Calculated properties

r2SCAN+rVV10 with HSE06 band edges predicts that germanium-site antimony in Hg2GeO4 (Fddd) (in equilibrium with the phases into which the crystal would decompose) has a formation energy with Fermi level in mid gap of 0.74 eV.

r2SCAN+U+rVV10 predicts that Co3TeO8 (C2/m) has an electrons per atom (filled shells, O 2p) of 4.9 and a band centre from the valence band top (filled shells, O 2p) of -3.54 eV.

When Dy (P63/mmc) is measured, the saturation moment per atom is 10.2 μB (extrapolated to 0 K). HSE06+D3 gives hcp Dy (P63/mmc) (remark: 4f moments left out) a net magnetic moment of 0.64 μB per atom.

r2SCAN with spin–orbit coupling predicts that K2CuVS4 (Fddd) (remark: The undoped crystal's own electrons and holes change the coefficient by 10 μV/K or more up to 10¹⁸ per cm³ at 900 K, and the second set's often at heavier doping and lower temperature too. Those values hang on the gap, and on giving electrons and holes the same relaxation time. r2SCAN usually makes a gap too narrow. HSE06 gives these bands a gap of 2.29 eV) has a undoped carriers of each sign (600 K) of 6.6e+14 per cm³.